[r2SCAN on HSE06 geometries] elemental silicon-I, Pt–S defect pair (Pt_Si–S_Si), charge 0, spin 1, about C3v symmetry (remark: the ground state is unsure; sensitive to the k-mesh): integrated spin density summed over all Pt sites = 0.44 electrons, integrated spin density summed over all S sites = 0.04 electrons, integrated spin density summed over all Si sites = 1.51 electrons